PBEsol run on HfZr3O8 (I-42m), neutral Hf interstitial, 24-atom cell finished: optical absorption threshold at 10 per micron = 1.040 eV, refractive index at a wavelength of 589 nm = 2.272, refractive index at a wavelength of 193 nm = 2.934, optical constant k at λ = 193 nm = 0.789
r2SCAN run on Se1 Te7 Zn8 (No. 25) finished: optical absorption threshold at 10 per micron = 2.829 eV, reflectivity at 589 nm = 26.78 %, refractive index at a wavelength of 589 nm = 3.139
r2SCAN run on Ag3TeSe3F (R3m) finished: optical absorption threshold at 10 per micron = 1.578 eV, reflectivity at 589 nm = 25.63 %, refractive index at a wavelength of 589 nm = 2.534, optical constant k at λ = 589 nm = 1.068, refractive index at a wavelength of 193 nm = 2.256, optical constant k at λ = 193 nm = 1.032
TASK run on Cu1 Li5 O4 (No. 12) finished: optical absorption threshold at 10 per micron = 2.061 eV, reflectivity at 589 nm = 25.31 %, refractive index at a wavelength of 589 nm = 2.870, optical constant k at λ = 589 nm = 0.627, refractive index at a wavelength of 193 nm = 1.486, optical constant k at λ = 193 nm = 0.031
PBEsol run on Ag2 Cs2 Mg1 S4 Zn1 (No. 21) finished: optical absorption threshold at 10 per micron = 3.113 eV, reflectivity at 589 nm = 19.85 %, refractive index at a wavelength of 589 nm = 2.607, optical constant k at λ = 589 nm = 0.005, refractive index at a wavelength of 193 nm = 1.856, optical constant k at λ = 193 nm = 1.555
r2SCAN run on Ag2Al2SSe3 (C2) finished: optical absorption threshold at 10 per micron = 3.463 eV, reflectivity at 589 nm = 21.03 %, refractive index at a wavelength of 589 nm = 2.693, optical constant k at λ = 589 nm = 0.054, refractive index at a wavelength of 193 nm = 2.457, optical constant k at λ = 193 nm = 1.545
HSE06 run on Al1 Ga2 In3 N6 (No. 1) finished: optical absorption threshold at 10 per micron = 3.044 eV, reflectivity at 589 nm = 20.22 %, refractive index at a wavelength of 589 nm = 2.584, optical constant k at λ = 589 nm = 0.331, refractive index at a wavelength of 193 nm = 2.588, optical constant k at λ = 193 nm = 1.044
r2SCAN run on Ba2 Ge1 N4 Si1 (No. 82) finished: optical absorption threshold at 10 per micron = 3.474 eV, reflectivity at 589 nm = 18.40 %, refractive index at a wavelength of 589 nm = 2.502, optical constant k at λ = 589 nm = 0.000, refractive index at a wavelength of 193 nm = 2.525, optical constant k at λ = 193 nm = 1.421
r2SCAN run on Ca1 H4 O6 Se1 (No. 15), substitutional sulfur on the oxygen site (SO) (next to 2 H and 1 Se), 1 in 12 finished: optical absorption threshold at 10 per micron = 5.247 eV, reflectivity at 589 nm = 7.848 %, refractive index at a wavelength of 589 nm = 1.778, optical constant k at λ = 589 nm = 0.000, refractive index at a wavelength of 193 nm = 1.922, optical constant k at λ = 193 nm = 0.625
r2SCAN run on Ba4 Ge3 N8 Si1 (No. 81) finished: optical absorption threshold at 10 per micron = 3.647 eV, reflectivity at 589 nm = 18.79 %, refractive index at a wavelength of 589 nm = 2.530, optical constant k at λ = 589 nm = 0.000, refractive index at a wavelength of 193 nm = 2.339, optical constant k at λ = 193 nm = 1.365
HSE06 run on Ag2 B2 Se3 Te1 (No. 1) finished: optical absorption threshold at 10 per micron = 3.007 eV, reflectivity at 589 nm = 26.95 %, refractive index at a wavelength of 589 nm = 3.159, optical constant k at λ = 589 nm = 0.000, refractive index at a wavelength of 193 nm = 2.051, optical constant k at λ = 193 nm = 2.038
mBJ run on In6TeO12 (R-3), S substituting for O (2-fold site), 8.33% S finished: optical absorption threshold at 10 per micron = 4.095 eV, reflectivity at 589 nm = 10.61 %, refractive index at a wavelength of 589 nm = 1.966, optical constant k at λ = 589 nm = 0.000, refractive index at a wavelength of 193 nm = 2.132, optical constant k at λ = 193 nm = 0.528
r2SCAN run on As1 Ir1 Se1 (No. 198) finished: optical absorption threshold at 10 per micron = 2.248 eV, reflectivity at 589 nm = 44.91 %, refractive index at a wavelength of 589 nm = 5.057, optical constant k at λ = 589 nm = 0.171, refractive index at a wavelength of 193 nm = 1.620, optical constant k at λ = 193 nm = 2.365
HSE06 run on Zn4Al3InN4O4 (P1) finished: optical absorption threshold at 10 per micron = 4.098 eV, reflectivity at 589 nm = 11.99 %, refractive index at a wavelength of 589 nm = 2.059, optical constant k at λ = 589 nm = 0.000, refractive index at a wavelength of 193 nm = 2.330, optical constant k at λ = 193 nm = 0.492
HSE06 run on Ge1 Hg1 O3 (No. 167) finished: optical absorption threshold at 10 per micron = 4.118 eV, reflectivity at 589 nm = 13.89 %, refractive index at a wavelength of 589 nm = 2.188, optical constant k at λ = 589 nm = 0.002, refractive index at a wavelength of 193 nm = 2.374, optical constant k at λ = 193 nm = 0.899
r2SCAN run on O8 Ti1 Zr3 (No. 6) finished: optical absorption threshold at 10 per micron = 3.839 eV, reflectivity at 589 nm = 14.45 %, optical constant k at λ = 589 nm = 0.000, refractive index at a wavelength of 193 nm = 2.417, optical constant k at λ = 193 nm = 1.304
PBEsol run on BaTiP2O8 (P-3) finished: optical absorption threshold at 10 per micron = 3.180 eV, reflectivity at 589 nm = 13.00 %, refractive index at a wavelength of 589 nm = 2.128, optical constant k at λ = 589 nm = 0.000, refractive index at a wavelength of 193 nm = 1.623, optical constant k at λ = 193 nm = 0.414
HSE06 run on Cs1 K1 Li2 Se4 Ti1 (No. 3) finished: optical absorption threshold at 10 per micron = 3.534 eV, reflectivity at 589 nm = 13.74 %, refractive index at a wavelength of 589 nm = 2.178, optical constant k at λ = 589 nm = 0.000, refractive index at a wavelength of 193 nm = 2.216, optical constant k at λ = 193 nm = 1.278
PBEsol run on Al3 Ga1 P4 (No. 25), under -0.75% of biaxial strain in the (100) plane ({110} on the underlying cubic axes) finished: optical absorption threshold at 10 per micron = 3.052 eV, reflectivity at 589 nm = 30.50 %, refractive index at a wavelength of 589 nm = 3.467, optical constant k at λ = 589 nm = 0.010, refractive index at a wavelength of 193 nm = 0.967, optical constant k at λ = 193 nm = 2.614
TASK run on As2 Cs1 Na5 (No. 156) finished: optical absorption threshold at 10 per micron = 2.841 eV, reflectivity at 589 nm = 17.45 %, refractive index at a wavelength of 589 nm = 2.425, optical constant k at λ = 589 nm = 0.143, refractive index at a wavelength of 193 nm = 1.587, optical constant k at λ = 193 nm = 1.463
DD-PBE0 run on β-TeO3 finished: optical absorption threshold at 10 per micron = 4.204 eV, reflectivity at 589 nm = 12.02 %, refractive index at a wavelength of 589 nm = 2.061, optical constant k at λ = 589 nm = 0.000, refractive index at a wavelength of 193 nm = 1.883, optical constant k at λ = 193 nm = 0.837
r2SCAN run on Al3 C3 Ga1 (No. 6) finished: optical absorption threshold at 10 per micron = 3.632 eV, reflectivity at 589 nm = 24.61 %, refractive index at a wavelength of 589 nm = 2.969, optical constant k at λ = 589 nm = 0.005, refractive index at a wavelength of 193 nm = 2.377, optical constant k at λ = 193 nm = 2.113
DSH run on Ca2MgTeS2 (Immm) finished: optical absorption threshold at 10 per micron = 4.370 eV, reflectivity at 589 nm = 16.16 %, refractive index at a wavelength of 589 nm = 2.344, optical constant k at λ = 589 nm = 0.000, refractive index at a wavelength of 193 nm = 2.711, optical constant k at λ = 193 nm = 1.532
HSE06 run on Al3 Ga1 Ge2 Mg2 N8 (No. 8) finished: optical absorption threshold at 10 per micron = 4.904 eV, reflectivity at 589 nm = 13.76 %, refractive index at a wavelength of 589 nm = 2.179, optical constant k at λ = 589 nm = 0.002, refractive index at a wavelength of 193 nm = 2.605, optical constant k at λ = 193 nm = 0.407
r2SCAN run on Cd4 S5 Zn1 (No. 82) finished: optical absorption threshold at 10 per micron = 3.283 eV, reflectivity at 589 nm = 18.93 %, refractive index at a wavelength of 589 nm = 2.525, optical constant k at λ = 589 nm = 0.182, refractive index at a wavelength of 193 nm = 2.346, optical constant k at λ = 193 nm = 1.789
PBEsol run on Cd1 Cu2 Ge1 S3 Se1 (No. 8) finished: optical absorption threshold at 10 per micron = 1.387 eV, reflectivity at 589 nm = 27.21 %, refractive index at a wavelength of 589 nm = 2.863, optical constant k at λ = 589 nm = 0.901, refractive index at a wavelength of 193 nm = 2.083, optical constant k at λ = 193 nm = 1.937
HSE06 run on Cs3TlK4S4 (Pm) finished: optical absorption threshold at 10 per micron = 3.271 eV, reflectivity at 589 nm = 13.36 %, refractive index at a wavelength of 589 nm = 2.152, optical constant k at λ = 589 nm = 0.000, refractive index at a wavelength of 193 nm = 1.607, optical constant k at λ = 193 nm = 1.022
PBEsol run on In2 Li1 Mg4 Na1 Se8 (No. 6) finished: optical absorption threshold at 10 per micron = 2.630 eV, reflectivity at 589 nm = 21.37 %, refractive index at a wavelength of 589 nm = 2.703, optical constant k at λ = 589 nm = 0.195, refractive index at a wavelength of 193 nm = 1.984, optical constant k at λ = 193 nm = 1.692
r2SCAN+D3(BJ) run on Bi3 Sb1 Se1 Te5 (No. 6) finished: optical absorption threshold at 10 per micron = 1.215 eV, reflectivity at 589 nm = 62.44 %, refractive index at a wavelength of 589 nm = 5.968, optical constant k at λ = 589 nm = 3.873, refractive index at a wavelength of 193 nm = 1.102, optical constant k at λ = 193 nm = 1.063
PBEsol run on RhAsS (P213) finished: optical absorption threshold at 10 per micron = 1.718 eV, reflectivity at 589 nm = 54.72 %, refractive index at a wavelength of 589 nm = 5.589, optical constant k at λ = 589 nm = 2.440, refractive index at a wavelength of 193 nm = 1.171, optical constant k at λ = 193 nm = 2.141
B3LYP run on Si2As2O (Cmc21) finished: optical absorption threshold at 10 per micron = 3.549 eV, reflectivity at 589 nm = 23.20 %, refractive index at a wavelength of 589 nm = 2.858, optical constant k at λ = 589 nm = 0.000, refractive index at a wavelength of 193 nm = 2.319, optical constant k at λ = 193 nm = 2.243
HSE06 run on IrRh3P8 (P1) finished: optical absorption threshold at 10 per micron = 2.014 eV, reflectivity at 589 nm = 40.80 %, refractive index at a wavelength of 589 nm = 4.460, optical constant k at λ = 589 nm = 0.568, refractive index at a wavelength of 193 nm = 2.120, optical constant k at λ = 193 nm = 2.495